First-principles data

| compound | symmetry | case | theory | result |
|---|---|---|---|---|
| Y₆RuIn₂ | P31m | Zr_Y (14-fold site), 1 in 18 | DFT-PBEsol | substitution energy 0.05 eV |
| HfTiV₂O₈ | - | (100)-oriented slab, about 10 Å thick (on the ordered crystal's own axes), with S for the outermost O | HISS | largest spin moment on one atom 1.541 μB |
| Hf₂Au₃ | - | (110)-oriented slab, about 7 Å thick | DFT-HSE06 | work function 4.42 eV |
| Ba4Ge2O | P21/m | Sn substituting for Ge (site 1 of 2), 1 in 8 | DFT-r2SCAN | substitution energy -0.32 eV |
| Ni₃Ga₂Al(112̄0) | P3̄m1 | 8.1 Å film | r2SCAN+rVV10 | work function 4.90 eV |
| Ga₃Al₄N₇ | Cm | - | r2SCAN+rVV10 | theoretical widest gap near the Fermi level 3.449 eV; theoretical gap between filled and empty levels 3.449 eV |
| Zr₂AgAl | P4/mmm | neutral Zr_Ag, 32-atom cell | DFT-r2SCAN | mean outward shift of the defect site's first shell of neighbours 0.043 Å; largest shift of a host atom 0.072 Å |
| NbRhAs | Pnma | - | BEEF-vdW | formation energy -0.57 eV per atom |
| C15 TaCo₂ | - | Cr_Ta, 1 in 8 | DFT (LDA) | density of states within about 0.4 eV of the Fermi level 1.545 states/eV per atom; spin polarisation near the Fermi level -4.94 %; net spin moment of the cell 5.564 μB; largest spin moment on one atom 2.076 μB |
| SiTe₂ (silicon ditelluride) | P4₁2₁2 | - | DFT-HSE06 | theoretical band gap 1.43 eV |
| InGa₃N₂As₂ | Cmm2 | - | DFT (LDA) | density of states within about 0.4 eV of the Fermi level 0.137 states/eV per atom |
| NbIr | P4/mmm | - | rev-vdW-DF2 | density of states within about 0.4 eV of the Fermi level 0.854 states/eV per atom |
| full-Heusler TiRu₂Si(110) | - | 14.7 Å film | optB88-vdW | work function 4.60 eV |
| YPt₅As | P4/mmm | - | optPBE-vdW | density of states within about 0.4 eV of the Fermi level 0.293 states/eV per atom |
| Ti₄Si₃Ge | P2/m | neutral V_Ge, 32-atom cell, from the pure elements | DFT-r2SCAN | formation energy 1.95 eV |
| Cd₄SeSTe₂ | I4̄ | - | DFT-PBEsol | electron effective mass 0.06 electron masses |